Simulation summary

At the rev-vdW-DF2 level, hafnium replacing tantalum (Hf_Ta) (site 1 of 2) in MoW5Ta4 (P4/mmm, no. 123) (1 out of 16) (remark: doubtful: it includes the strain energy of another functional's geometry) shows an energy of substitution of 0.63 eV.
At the r2SCAN level, Ge substituting for Ga (next to 4 Sb) in Ga5PSb4 (I-4) (1 in 20) (remark: doubtful) shows an energy of substitution of 1.16 eV.
At the PBEsol level, indium replacing palladium (In_Pd) (next to 6 Pd and 8 Sc) in Pd3RhSc4 (P4/mmm, no. 123) (1 out of 12) shows an energy of substitution of 1.09 eV.
According to PET-OMat-S (machine-learned potential), Pb substituting for Si in SrAgCuSi2 (I-4m2) (1 in 10) has an energy of substitution of 0.66 eV.
At the LDA level, tellurium replacing sulfur (Te_S) in ZnCu2AsS4 (I-42m, no. 121) (1 out of 16) (remark: doubtful: it includes the strain energy of another functional's geometry) shows an energy of substitution of 1.03 eV.
At the PET-OMat-S (machine-learned potential) level, cesium replacing rubidium (Cs_Rb) in MnRb2Br4 (I4/mmm, no. 139) (1 out of 8) shows an energy of substitution of -0.14 eV.
At the r2SCAN level, Zr substituting for Hf (site 1 of 2) in CaHf4S8 (R-3m) (1 in 8) shows an energy of substitution of -0.19 eV.
At the optPBE-vdW level, copper replacing titanium (Cu_Ti) in titanium trisulfide (P2_1/m, no. 11) (1 out of 8) (remark: doubtful: it includes the strain energy of another functional's geometry) shows an energy of substitution of 5.12 eV.
According to MACE-MPA-0 (machine-learned potential), scandium replacing tantalum (Sc_Ta) in CuCo2Ta (Fm-3m, no. 225) (1 out of 8) has an energy of substitution of 0.15 eV.
At the r2SCAN+rVV10 level, zirconium replacing titanium (Zr_Ti) in CoFeVTi (F-43m, no. 216) (1 out of 8) (remark: doubtful) shows an energy of substitution of 0.81 eV.
At the HSE06 level, sodium replacing indium (Na_In) in CuAu-ordered copper indium sulfide (1 out of 8) (remark: doubtful: it includes the strain energy of another functional's geometry) shows an energy of substitution of 1.77 eV.
At the SG4 level, Hf substituting for Zr (15-fold site) in Zr3IrN (Cmcm) (1 in 18) (remark: doubtful: it includes the strain energy of another functional's geometry) shows an energy of substitution of -0.12 eV.
According to PBEsol, indium replacing strontium (In_Sr) in AlSr2BaO4F (I4/mcm, no. 140) (1 out of 8) has an energy of substitution of 4.99 eV.
At the r2SCAN level, gallium replacing tin (Ga_Sn) (site 1 of 3) in Sn4AuSb3 (Pmn2_1, no. 31) (1 out of 16) shows an energy of substitution of -0.11 eV.
According to r2SCAN, antimony replacing silicon (Sb_Si) in calcium silicon nitride (I-42d, no. 122) (1 out of 16) has an energy of substitution of 6.42 eV.
According to r2SCAN+rVV10, ruthenium replacing tin (Ru_Sn) in rocksalt tin telluride (1 out of 16) has an energy of substitution of 1.88 eV.
According to PET-MAD-S 1.6 (machine-learned potential), gold replacing palladium (Au_Pd) in PdRh2Nb (P4/mmm, no. 123) (1 out of 8) has an energy of substitution of 0.52 eV.
At the r2SCAN level, tungsten replacing platinum (W_Pt) in platinum pernitride (Pa-3, no. 205) (1 out of 8) shows an energy of substitution of 1.00 eV.
According to PET-MAD-S 1.6 (machine-learned potential), tellurium replacing arsenic (Te_As) in Cu3Fr3As2 (R-3m, no. 166) (1 out of 8) has an energy of substitution of -0.25 eV.
At the PET-OMat-S (machine-learned potential) level, titanium replacing scandium (Ti_Sc) in In3Sc2La (P4/mmm, no. 123) (1 out of 8) shows an energy of substitution of 0.94 eV.
According to PBEsol, Co substituting for Zr (3-fold site) in hexagonal ZrO (P-62m) (1 in 18) has an energy of substitution of 4.46 eV.
At the HSE06 level, antimony replacing tellurium (Sb_Te) (site 3 of 4) in Mo3TiTe8 (Pmm2, no. 25) (1 out of 16) (remark: doubtful: it includes the strain energy of another functional's geometry) shows an energy of substitution of 1.19 eV.
At the rMS-RPBEl level, oxygen replacing nitrogen (O_N) in PdLaGeN (P4/nmm, no. 129) (1 out of 8) (remark: doubtful: it includes the strain energy of another functional's geometry) shows an energy of substitution of -2.35 eV.
According to HSE06, silicon replacing phosphorus (Si_P) (site 2 of 2) in Hg2Ge2P3As (C2, no. 5) (1 out of 12) (remark: doubtful: it includes the strain energy of another functional's geometry) has an energy of substitution of 1.25 eV.